{"formula": "AlCuMg14O16", "sg": "P4/mmm", "xc": "r2SCAN", "distance to the next valence band [eV]": 0.68}
{"formula": "SrCa2Sn3Te6", "sg": "C2/m", "xc": "r²SCAN+rVV10", "distance to the next valence band [eV]": 0.60}
{"formula": "Ba3S5Ti", "sg": "I4/mcm", "xc": "r²SCAN+rVV10", "distance to the next valence band [eV]": 0.13}
{"formula": "C14H13Cl2NO2S", "sg": "P-1", "xc": "r²SCAN+rVV10", "distance to the next valence band [eV]": 0.10}
{"formula": "C4H9NO3", "sg": "P212121", "xc": "r²SCAN+rVV10", "distance to the next valence band [eV]": 0.00}
{"formula": "C26H10F2N4S2", "sg": "P-1", "xc": "r²SCAN+rVV10", "distance to the next valence band [eV]": 0.43}
{"formula": "Nb2Te3O11", "sg": "P21212", "xc": "r2SCAN", "distance to the next valence band [eV]": 0.00}
{"formula": "AuF3H2K6", "sg": "C2/m", "xc": "r2SCAN", "distance to the next valence band [eV]": 0.01}
{"formula": "Cs2NiO12U3", "sg": "R-3m", "xc": "r²SCAN+U", "distance to the next valence band [eV]": 0.18}
{"formula": "AgAl2CuTe4", "sg": "I-4", "xc": "r²SCAN+rVV10", "distance to the next valence band [eV]": 0.04}
{"formula": "Ca3Zn3Te2O12", "sg": "Ia-3d", "xc": "r2SCAN", "distance to the next valence band [eV]": 0.00}
{"formula": "Na2CeCdSe4", "sg": "P2/m", "xc": "r²SCAN+rVV10", "distance to the next valence band [eV]": 0.15}
{"formula": "CsI4In", "sg": "P21/c", "xc": "r²SCAN+rVV10", "distance to the next valence band [eV]": 0.00}
{"formula": "Ac2P6Sr3U", "sg": "C2/m", "xc": "r²SCAN+rVV10", "distance to the next valence band [eV]": 0.16}
{"formula": "CdS2Zn", "sg": "P3m1", "xc": "r2SCAN", "distance to the next valence band [eV]": 0.00}
{"formula": "DyNa2O4Pr", "sg": "I-4m2", "xc": "r2SCAN", "distance to the next valence band [eV]": 0.00}
{"formula": "C10H6Cl6HgN2", "sg": "P-4b2", "xc": "r²SCAN+rVV10", "distance to the next valence band [eV]": 0.00}
{"formula": "In6O9PtSi2", "sg": "Fm-3m", "xc": "r2SCAN", "distance to the next valence band [eV]": 0.00}
{"formula": "SrSn5Se6", "sg": "C2/m", "xc": "r²SCAN+rVV10", "distance to the next valence band [eV]": 0.49}
{"formula": "Be2H6Sr", "sg": "C2/m", "xc": "r2SCAN", "distance to the next valence band [eV]": 0.48}
{"formula": "Ho3Li4SbSe8", "sg": "R-3m", "xc": "r2SCAN", "distance to the next valence band [eV]": 0.92}
{"formula": "F8HK3Sn", "sg": "C2/c", "xc": "r2SCAN", "distance to the next valence band [eV]": 0.01}
{"formula": "Ba3S8V2", "sg": "R-3m", "xc": "r²SCAN+rVV10", "distance to the next valence band [eV]": 0.05}
{"formula": "InPO4·H2O", "sg": "P-1", "xc": "r2SCAN", "distance to the next valence band [eV]": 0.10}